Computed values

Compound, Functional, Remark, Result
amorphous La0.61Hf0.39O1.695, r2SCAN+rVV10, a learned potential made the glass, density 7.340 g cm⁻³; modulus of elasticity in tension 100 GPa; mean coordination of the cations 6.49; mean bond distance 2.341 angstrom; formation energy relative to the pure elements -3.75 eV per atom
amorphous Ge0.21Si0.06As0.27Te0.46, r2SCAN+D3, a learned potential made the glass, energy of formation (E_form) 0.0624 eV per atom
amorphous Zn0.8In0.15Ga0.05O1.1, r2SCAN with HSE06's shift, a learned potential made the glass, n at 633 nm 2.125
amorphous In59Zn21Si20 oxide, r2SCAN with HSE06's shift, a learned potential made the glass, n at 633 nm 1.963
amorphous Si92B8 oxynitride with 59% N, r2SCAN with HSE06's shift, a learned potential made the glass, theoretical Tauc gap 4.69 eV; n at 633 nm 1.825
amorphous Co0.83Nb0.17, r2SCAN, a learned potential made the glass, density 8.912 g cm⁻³; average number of nearest neighbors per atom 12.5; mean bond distance 2.584 angstrom; formation energy relative to the pure elements 0.0862 eV per atom
amorphous Nb0.59Ta0.41O2.5, r2SCAN+rVV10, a learned potential made the glass, density 5.661 g cm⁻³; modulus of elasticity in tension 79.1 GPa; mean coordination of the cations 5.56; mean bond distance 1.951 angstrom; formation energy relative to the pure elements -2.92 eV per atom
amorphous Al0.42Si0.25B0.19Ca0.14O1.555, r2SCAN, a learned potential made the glass, ε(0) 6.48
amorphous Al0.61Ta0.2La0.19O1.7, r2SCAN, a learned potential made the glass, ε(0) 13.1
amorphous In0.59Zn0.22Si0.19O1.485, r2SCAN+rVV10, a learned potential made the glass, density 5.816 g cm⁻³; modulus of elasticity in tension 96.2 GPa; mean coordination of the cations 5.02; mean bond distance 2.047 angstrom; formation energy relative to the pure elements -2.00 eV per atom
"amorphous AlHfOxNy (Al:Hf = 60:40, O:N = 77:23)", r2SCAN with HSE06's shift, a learned potential made the glass, theoretical Tauc gap 4.42 eV; n at 633 nm 1.995
amorphous Zr₀.₇₃La₀.₂₇O₁.₈₇, r2SCAN+rVV10, a learned potential made the glass, density 5.693 g cm⁻³; modulus of elasticity in tension 116 GPa; mean coordination of the cations 6.58; mean bond distance 2.244 angstrom; formation energy relative to the pure elements -3.70 eV per atom
amorphous P0.12Se0.88, r2SCAN, a learned potential made the glass, ε(0) 8.64
amorphous In0.74Ga0.14Al0.06Ge0.06O1.53, r2SCAN, a learned potential made the glass, ε(0) 14.5
amorphous La0.49Ti0.23Zr0.16Sc0.12O1.695, r2SCAN+rVV10, a learned potential made the glass, density 5.473 g cm⁻³; modulus of elasticity in tension 97.2 GPa; mean coordination of the cations 6.41; mean bond distance 2.289 angstrom; formation energy relative to the pure elements -3.68 eV per atom
"amorphous HfMgOxNy (Hf:Mg = 87:13, O:N = 50:50)", r2SCAN with HSE06's shift, a learned potential made the glass, theoretical Tauc gap 3.36 eV; n at 633 nm 2.406
amorphous In72Mg28 oxide, r2SCAN with HSE06's shift, a learned potential made the glass, n at 633 nm 2.050
amorphous Ta0.34Zr0.3Y0.2Sc0.16O1.99, r2SCAN, a learned potential made the glass, ε(0) 20.0
amorphous Si0.78O0.08H0.14 (2.341 g/cc), r2SCAN+rVV10, a learned potential made the glass, modulus of elasticity in tension 100 GPa; average number of nearest neighbors per atom 3.82; mean bond distance 2.262 angstrom; formation energy relative to the pure elements -0.0970 eV per atom; mean normal stress (positive in compression) 3.8 GPa
amorphous Nb0.51Si0.49O2.255, r2SCAN, a learned potential made the glass, ε(0) 9.60
"amorphous Si–N–H (35 at.% Si, 40 at.% N and 25 at.% H, 2.062 g/cc)", r2SCAN, a learned potential made the glass, ε(0) 5.46
"amorphous Si–C–N–H (46 at.% Si, 14 at.% C, 13 at.% N and 27 at.% H, 2.032 g/cc)", r2SCAN with HSE06's shift, a learned potential made the glass; this method failed a lab check: refractive index, n at 633 nm 2.555
amorphous Zr0.85Sc0.1Ta0.05O1.975, r2SCAN, a learned potential made the glass, ε(0) 23.4
amorphous In0.07Sb0.55Te0.3Se0.08, r2SCAN+rVV10, a learned potential made the glass, density 5.983 g cm⁻³; modulus of elasticity in tension 27.0 GPa; average number of nearest neighbors per atom 2.95; mean bond distance 2.884 angstrom; formation energy relative to the pure elements -0.0169 eV per atom